Calculated properties

The band of the O-H stretch of hydrogen-bonded OH bonded to Si (the lower in wavenumber of 2 such; one mode per cell) at the reacting site after the step O-H* + HfCp(NMe2)3 → O-Hf(C5H5)(NMe2)2* + HNMe2 on hydroxylated α-cristobalite SiO2(101) (single silanols, 4.9 OH/nm²) (in-plane cell area of 1.6 nm²) was studied in GGA-PBEsol (remark: not checked against measurements; the product may have lower forms; rough, from few k-points), where its total in-plane IR intensity per cell (both components added) equals 1600 km/mol.